DFT results

1. F-doped (20-21)[1-210] symmetric tilt GB in hcp Ru, segregation site: most open Ru, boundary area per solute atom = 0.72 nm²: r2SCAN (remark: this method missed its lab check) impurity segregation energy with respect to the substitutional position in bulk Ru (negative = attractive) -1.01 eV